Computed values

β-Si3N4, Pt in an interstitial position, μ_tot(q = 0) = 0 μB, μ_tot(q = -1) = 1 μB by DD-r²SCAN (remark: one charge is never the lowest (negative U); such values missed their lab check) → E_em^vert (e⁻ capture, initial q = 0) 1.02 eV, vertical optical transition energy for electron ionization at q = -1 3.21 eV, vertical emission energy for radiative hole capture at charge state -1 3.74 eV, vertical photoionization energy for hole emission from charge state 0 5.93 eV